## amorphous Al2O3 with 7.2 OH per nm², reaction O-[C4H12NSi]* + WF6 → O-WF5* + [C4H12NSi]F at a full inhibitor layer of bis(dimethylamino)dimethylsilane (bound by SiMe2(NMe2)2 + H* → SiC4H12N* + C2H7N; 1.8 per nm²), less one molecule per cell,, 1.11 nm² cell, gas at 10 Pa
transition-state theory on optB88-vdW//r2SCAN+rVV10 results
remark: not checked against measurements; an unconfirmed saddle; one patch of a glass that a learned potential made; other bonds change too; the slab has a lower form; with estimated vibrations
decadic logarithm of the rate coefficient in s⁻¹ for reaction out of the adsorbed state at 400 °C: 7.6

## β-Si3N4(0001) with 6.0 OH and 6.0 NH per nm², reaction N-H* + Ru(EtCp)(NC4H4) → N-Ru(EtCp)* + pyrrole (Ru(EtCp)(NC4H4) = (ethylcyclopentadienyl)(pyrrolyl)ruthenium), 1.50 nm² cell, gas at 10 Pa
transition-state theory on optB88-vdW//r2SCAN+rVV10 results
remark: r2SCAN+rVV10 missed its lab check on sticking probabilities; a higher saddle may lie on the way; other bonds change too; the saddle may be that of another motion; the slab has a lower form; with estimated vibrations
decadic logarithm of the rate coefficient in s⁻¹ for reaction out of the adsorbed state at 250 °C: 0.8

## amorphous SiO2 with 4.1 OH per nm², carrying the product of Ru(chd)(CO)3 → Ru(chd)(CO)2* + CO, reaction Ru(chd)(CO)2* + H2 → RuH(CO)2(chd·H)*, 1.45 nm² surface unit cell, gas-phase pressure of 10 Pa
transition-state theory on optB88-vdW//r2SCAN+rVV10 results
remark: not checked against measurements; one patch of a glass that a learned potential made; the precursor's own reaction is doubtful; the slab has a lower form; with estimated vibrations
decadic logarithm of the rate coefficient in s⁻¹ for reaction out of the adsorbed state at 250 °C: -3.8

## H-terminated Si(100)-(2×1), one H per surface dimer atom, reaction HfCp2Me2 → Hf(C5H5)2Me* + Me* (opening one of the surface's Si-Si bonds; HfCp2Me2 = bis(cyclopentadienyl)dimethylhafnium), 1.18 nm² surface unit cell, gas-phase pressure of 10 Pa
transition-state theory on ωB97M-V//r2SCAN+rVV10 results
remark: r2SCAN+rVV10 missed its lab check on sticking probabilities; a lower path may exist; with estimated vibrations
decadic logarithm of the rate coefficient in s⁻¹ for reaction out of the adsorbed state at 250 °C: -10.4

## clean ruthenium (0001) surface, reaction HfCp(NMe2)3 → Hf(C5H5)(NMe2)2* + NMe2* (HfCp(NMe2)3 = (cyclopentadienyl)tris(dimethylamido)hafnium) at a full inhibitor layer of methanethiol (bound by MeSH → CH3S* + ½ H2; 6.3 per nm²), less one molecule per cell,, 1.57 nm² surface unit cell, gas-phase pressure of 10 Pa
transition-state theory on optB88-vdW//r2SCAN+rVV10 results
remark: not checked against measurements; the inhibitors move aside, over an unknown barrier; with estimated vibrations
decadic logarithm of the rate coefficient in s⁻¹ for reaction out of the adsorbed state at 250 °C: -13.5

## OH-terminated amorphous HfO2 (6.7 OH nm⁻²), reaction O-H* + Hf(MeCp)2Me2 → O-Hf(MeCp)Me2* + MeCpH (Hf(MeCp)2Me2 = dimethylbis(methylcyclopentadienyl)hafnium) at a full inhibitor layer of butanethiol (bound by BuSH + OH* → C4H9S* + H2O; 3.3 per nm²), 1.19 nm² surface unit cell, gas-phase pressure of 10 Pa
transition-state theory on optB88-vdW//r2SCAN+rVV10 results
remark: not checked against measurements; a higher saddle may lie on the way; a surface atom is drawn up, over an unknown barrier; an unconfirmed saddle; one patch of a glass that a learned potential made; with estimated vibrations
decadic logarithm of the rate coefficient in s⁻¹ for reaction out of the adsorbed state at 250 °C: -15.7

## Cu2O(100) with 5.6 bridging OH per nm² (a model of copper's native oxide), reaction Hf(NMe2)4 → Hf(NMe2)3* + NMe2* (Hf(NMe2)4 = tetrakis(dimethylamido)hafnium) at a full inhibitor layer of bis(dimethylamino)dimethylsilane (bound by SiMe2(NMe2)2 + H* → SiC4H12N* + C2H7N; 1.4 per nm²), less one molecule per cell,, 1.43 nm² cell, gas at 10 Pa
transition-state theory on rev-vdW-DF2//r2SCAN+rVV10 results
remark: not checked against measurements; from a constrained structure, not a true saddle; with estimated vibrations
decadic logarithm of the rate coefficient in s⁻¹ for reaction out of the adsorbed state at 250 °C: 6.6

## clean TiN(100) surface, reaction [C4H9S]* + RuCp2 → C5H5* + [C4H9S]Ru(C5H5) (RuCp2 = bis(cyclopentadienyl)ruthenium) at a full inhibitor layer of butanethiol (bound by BuSH → C4H9S* + ½ H2; 5.6 per nm²), less one molecule per cell,, 1.78 nm² surface unit cell, gas-phase pressure of 10 Pa
transition-state theory on rev-vdW-DF2//r2SCAN+rVV10 results
remark: not checked against measurements; from a constrained structure, not a true saddle; the reference layer relaxed to a lower form; with estimated vibrations
decadic logarithm of the rate coefficient in s⁻¹ for reaction out of the adsorbed state at 250 °C: -31.7

## hydroxylated m-ZrO2(-111) surface (4.5 bridging OH/nm²), reaction O-H* + Mo(NtBu)2(NMe2)2 → O-Mo(NtBu)(NHtBu)(NMe2)2* (Mo(NtBu)2(NMe2)2 = bis(tert-butylimido)bis(dimethylamido)molybdenum), 1.33 nm² surface unit cell, gas-phase pressure of 10 Pa
transition-state theory on optB88-vdW//r2SCAN+rVV10 results
remark: r2SCAN+rVV10 missed its lab check on sticking probabilities; includes a rearrangement of the surface
decadic logarithm of the rate coefficient in s⁻¹ for reaction out of the adsorbed state at 250 °C: 9.8

## clean tungsten (110) surface, reaction HfCp(NMe2)3 → Hf(NMe2)3* + C5H5* (HfCp(NMe2)3 = (cyclopentadienyl)tris(dimethylamido)hafnium), 1.13 nm² surface unit cell, gas-phase pressure of 10 Pa
transition-state theory on optB88-vdW//r2SCAN+rVV10 results
remark: r2SCAN+rVV10 missed its lab check on sticking probabilities; a higher saddle may lie on the way; crowded by its periodic images; the adsorbed molecule has a nearly broken bond; the saddle may be that of another motion; with estimated vibrations
decadic logarithm of the rate coefficient in s⁻¹ for reaction out of the adsorbed state at 250 °C: -0.1

## clean molybdenum (110) surface, reaction [C5H4N]* + Mo(NtBu)2(NMe2)2 → NMe2* + [C5H4N]Mo(NtBu)2(NMe2)* (Mo(NtBu)2(NMe2)2 = bis(tert-butylimido)bis(dimethylamido)molybdenum) at a full inhibitor layer of pyridine (bound by pyridine → C5H4N* + ½ H2; 4.6 per nm²), less one molecule per cell,, 1.54 nm² surface unit cell, gas-phase pressure of 10 Pa
transition-state theory on rev-vdW-DF2//r2SCAN+rVV10 results
remark: not checked against measurements; from a constrained structure, not a true saddle; its electronic state is in doubt; with estimated vibrations
decadic logarithm of the rate coefficient in s⁻¹ for reaction out of the adsorbed state at 250 °C: -9.2

## clean copper (111) surface, reaction [C2H3O2]* + Hf(NO3)4 → NO3* + [C2H3O2]Hf(NO3)3* at a full inhibitor layer of acetic acid (bound by AcOH → C2H3O2* + ½ H2; 6.7 per nm²), less one molecule per cell,, 1.48 nm² surface unit cell, gas-phase pressure of 10 Pa
transition-state theory on rev-vdW-DF2//r2SCAN+rVV10 results
remark: not checked against measurements; from a constrained structure, not a true saddle; the top may be a constrained point on the way into the layer; with estimated vibrations
decadic logarithm of the rate coefficient in s⁻¹ for reaction out of the adsorbed state at 250 °C: 10.5

## amorphous WO3 with 4.1 OH per nm² (a model of tungsten's native oxide), reaction SiMe3(NMe2) → SiMe3* + NMe2* (SiMe3(NMe2) = (dimethylamino)trimethylsilane), 1.46 nm² cell, gas at 10 Pa
transition-state theory on HSE06-D3(BJ)//r2SCAN+rVV10 results
remark: r2SCAN+rVV10 missed its lab check on sticking probabilities; one patch of a glass that a learned potential made; with estimated vibrations
decadic logarithm of the rate coefficient in s⁻¹ for reaction out of the adsorbed state at 250 °C: 6.8